At the M06-SX level, Sr4MgZnSbAs3 (space group #8) (remark: doubtful: it includes the strain energy of another functional's geometry) shows a mixing enthalpy with respect to Cm Sr4MgZnSb4 and Cm Sr4MgZnAs4 of 11.53 meV per atom.